Compound, Space group, System, Theory, Remark, Surface energy σ [J/m^2], experiment
ordered Mg₀.₅Cd₀.₅S(11-20), "P3m1, trigonal", 8.2 Å film, PBE, -, 0.41, -
LiInTe2, P3m1, "(11-20) surface, 11.3 Å film", PBEsol, -, 0.24, -
WMo, Cmmm, "(010) surface, 4.4 Å film", PBEsol, -, 3.20, -
karrooite (MgTi₂O₅), -, "(001) face, 5.1 Å film", PET-OMAD-S (machine-learned potential), -, 1.36, -
Fe₂Ni₃ intermetallic, "R-3m, rhombohedral", "(10-11) face, 4.3 Å film", PBEsol, -, 2.74, -
Mn₃Sn intermetallic, "P6₃/mmc, hexagonal", "(0001) face, 4.2 Å film", vdW-DF-C09, doubtful: it includes the strain energy of another functional's geometry, 2.14, -
Al3 As3 Ga2 P2(100), "Imm2, orthorhombic", 4.0 Å film, PBEsol, -, 0.67, -
ZrTa₅C₆ (zirconium tantalum carbide), "C2/m, monoclinic", "(100) face, 4.8 Å film", PET-MAD-S 1.6 (machine-learned potential), -, 3.97, -
L12 VPt₃(111), -, 8.9 Å film, BLYP, doubtful: it includes the strain energy of another functional's geometry, 1.18, -
L12 Ni₃Fe(111), "Pm-3m, cubic", 6.0 Å film, WC, doubtful: it includes the strain energy of another functional's geometry, 2.36, -
GeZrO4, Cmmm, "(010) surface, 6.7 Å film", PET-OMAD-S (machine-learned potential), -, 0.92, -
As1 Hg2 I1(11-20), "R3m, rhombohedral", 6.8 Å film, PET-OMAD-S (machine-learned potential), -, 0.09, -
ZnSnSb₂ (zinc tin antimonide), "P-4m2, tetragonal", "(001) face, 4.7 Å film", PBEsol, -, 0.22, -
ZrTaC2, P4/mmm, "(110) surface, 9.2 Å film", PBE, -, 1.42, -
zinc-blende CdSe, F-43m, "(110) surface, 6.5 Å film", PBE+D3(BJ), doubtful: it includes the strain energy of another functional's geometry, 0.48, -
BiSb3, R3m, "(11-20) surface, 8.8 Å film", PBEsol, -, 0.40, -
GeSi2C2Sn, P3m1, "(11-20) surface, 5.2 Å film", PBE, doubtful: it includes the strain energy of another functional's geometry, 0.95, -
C2 Cr1 Mo3 N2(11-20), "P-3m1, trigonal", 5.7 Å film, PBEsol, doubtful, 3.17, -
ordered Ba₀.₅Ca₀.₅F₂(11-20), "R-3m, rhombohedral", 6.2 Å film, revPBE, -, 0.41, -
Li4NH, I41/a, "(110) surface, 3.4 Å film", LAK, doubtful: it includes the strain energy of another functional's geometry, 0.75, -
TiSi (titanium silicide), "Cmmm, orthorhombic", "(010) face, 8.3 Å film", WC, doubtful: it includes the strain energy of another functional's geometry, 1.35, -
Sc2TiSiO7, Cm, "(010) surface, 4.4 Å film", PBEsol, doubtful: it includes the strain energy of another functional's geometry, 1.47, -
CsGaSe₃ (cesium gallium selenide), "P2₁/c, monoclinic", "(010) face, 12.8 Å film", PET-OMAD-S (machine-learned potential), -, 0.09, -
sphalerite ZnTe(110), -, 10.9 Å film, rSCAN, doubtful: it includes the strain energy of another functional's geometry, 0.32, "surface energy 0.56 J/m² ((110) face, fracture energy, fracture experiments)"